Calculated properties

When GaIn2AlAs3P in Cm is calculated with DFT-r2SCAN, the crystal density is 4.869 g/cm^3, the average nearest-neighbor distance ⟨dNN⟩ is 2.470 Å, the a is 8.219 Å, the b is 8.245 Å, the cell parameter along the c axis is 5.859 Å and the angle β between the conventional lattice vectors a and c is 90.00 °. We ran DFT-PBE on Gd8O8Se3S in P-3m1 and found that its crystal density is 7.613 g/cm^3, its average nearest-neighbor distance ⟨dNN⟩ is 2.449 Å, its a is 7.796 Å, its cell parameter along the c axis is 6.858 Å, its average distance between Se and its 6 nearest neighbours is 2.999 Å and its average distance between S and its 6 nearest neighbours is 2.973 Å.